Simulation summary

Formula & Symmetry & Method & MAE density [MJ/m³] & Magnetic anisotropy energy (MAE) [meV per magnetic atom] \\
\hline
LuFe2Si2 & I4/mmm & r²SCAN + spin-orbit coupling & -1.79 & -0.42 \\